Computed values

* GaAl4As5 (I-4m2): HLE16 average electron effective mass 0.12 m0
* TiSi4C5 (P3m1): SevenNet-0 (machine-learned potential) bulk modulus B 204 GPa
* Mo3RhAl4 intermetallic (Cmmm): r2SCAN electronic DOS in a window of about ±0.2 eV centered on the Fermi energy 0.533 states/eV per atom
* FeS (P4/nmm), -2% uniaxial strain along [100]: LDA (remark: without LO-TO splitting) maximum zone-center phonon frequency (no LO-TO splitting) 437 cm^-1